Computed values

Calculations on Hf4ZrS8Te2 in C2/m with rev-vdW-DF2 yield a density of states within about 0.4 eV of the Fermi level of 0.198 states/eV per atom.
With LDA, we obtain for Ag2ZnSi2 in C2/m a theoretical band gap of 0.00 eV.
With PBEsol, we obtain for Ta₈Cr in I4/mmm a density of 16.29 g/cm³, a mean distance to the nearest neighbour of 2.760 Å, a lattice constant a of 9.731 Å, a lattice constant c of 3.229 Å and a mean distance from the Ta site to its 8 nearest neighbours of 2.816 Å.
Calculations on BaTaNO2 in P4/mmm with LDA yield a shear modulus (Hill average) of 140.5 GPa, a Young's modulus (Hill average) of 346.6 GPa, an elastic constant C11 of 414.8 GPa, an elastic constant C12 of 116.2 GPa, an elastic constant C13 of 105.2 GPa and an elastic constant C33 of 466.3 GPa.